{"compound": "gas-phase reaction Mo(N(CH3)2)4 + SiH3OH → Mo(N(CH3)2)3(OSiH3) + HN(CH3)2", "system": "second reactant: a molecular model of a lone silanol, in its smallest model; surface modeled: silica", "method": "PBE0-D3(BJ)//ωB97X-D3(BJ)", "remark": "not checked against measurements", "ΔH‡ (298 K, singlet path, vs. separated reactants) [kJ mol⁻¹]": -16.2}
{"compound": "wurtzite GaN", "space_group": "P63mc", "system": "interstitial Ru, in the growth that favours it most, with chemical potentials relative to the elements of -0.79 eV for Ru", "method": "r²SCAN with HSE06 band edges", "remark": "a lower state may be missing; an unsure finite-size correction; not checked against measurements", "formation energy in the +3 charge state with the Fermi level at the valence band maximum [eV]": 4.00}
{"compound": "180-degree domain wall lying in (010) in ferroelectric Pca21 HfO₂", "system": "tetragonal motif and polar-layer registry both preserved, strains εaa = +3% and εbb = 0% transverse to the polarization", "method": "r²SCAN+rVV10", "average length of the bonds formed by Hf within a ferroelectric domain [Å]": 2.160, "average length of the bonds formed by Hf at the domain boundary [Å]": 2.181, "average Hf bond length at the saddle point of domain-wall motion [Å]": 2.237}
{"compound": "gas-phase reaction S(NEtMe)2 → S(NHMe)(NEtMe) + C2H4", "method": "PBE0-D3(BJ)", "transition-state imaginary wavenumber (magnitude) [cm⁻¹]": 948, "transition-state C-H bond length (bond being broken) [Å]": 1.747, "transition-state N-C bond length (bond being broken) [Å]": 1.567, "transition-state N-H bond length (bond being formed) [Å]": 1.135}